formula  space group  case  functional  remark  result
1T-TiTe2  P-3m1  Co substituting for Ti, 1 in 9  GGA-PBEsol  doubtful: it includes the strain energy of another functional's geometry  substitution energy 2.3 eV
Ba2AgGa3  Fmmm  -  HISS  -  average DOS within approximately ±0.4 eV of the Fermi level 0.519 states/eV per atom